{"compound": "Ag₂GeS₃", "space_group": "Imm2, No. 44", "method": "r2SCAN", "mean on site force constant (Ag) [N/m]": 45, "mean on site force constant (Ge) [N/m]": 218, "mean on site force constant (S) [N/m]": 130}